{"compound": "monoclinic hafnium dioxide", "space_group": "P21/c", "system": "F-In pair (F_O–In_Hf), charge -1, spin 1/2, on the O site with 3 Hf at a mean 2.08 Å, about C1 symmetry, nucleus: Hf with 7 O at 2.06 to 2.24 Å, 4.01 Å from the atom with the most spin", "method": "DFT-HSE06", "remark": "this charge is never the stable one; the isotropic part lacks core polarization", "¹⁷⁷Hf Fermi contact hyperfine interaction [MHz]": 8.10, "axial part (A∥ − A_iso)/2 of the ¹⁷⁷Hf hyperfine tensor [MHz]": 0.72}